Computed values

SeS (C2), electrons by r2SCAN + spin-orbit coupling => Seebeck coefficient at 900 K (doping 1e+18 per cm³) -711 μV/K, Seebeck coefficient at 900 K (doping 1e+19 per cm³) -514 μV/K, Seebeck coefficient at 900 K (doping 1e+20 per cm³) -320 μV/K, Seebeck coefficient at 900 K (doping 1e+21 per cm³) -148 μV/K
CrV3Se6 (P-1, no. 2), for T = 600 K by r2SCAN => frequency below which heat is carried in 100 nm grains (50%) 52 cm-1, frequency below which heat is carried in 100 nm grains (90%) 147 cm-1
TlHCO2 (Pnna, no. 52) by r2SCAN => highest phonon frequency 2932 cm-1, highest longitudinal phonon frequency at gamma 2932 cm-1, mean phonon frequency 671 cm-1, Debye temperature of the mean phonon frequency 1287 K, widest phonon gap 1299 cm-1, zero point energy 124.7 meV/atom
Sc2CF2 (R-3m), at 600 K by r2SCAN+rVV10 => lattice thermal conductivity 9.5 W/(m K), isotopically pure lattice thermal conductivity 9.5 W/(m K), lattice thermal conductivity in 100 nm grains 7.5 W/(m K), lattice thermal diffusivity 3.2 mm²/s, isochoric heat capacity 3.01 MJ/(m³ K), heat capacity weighted anharmonic linewidth percent of frequency 3.4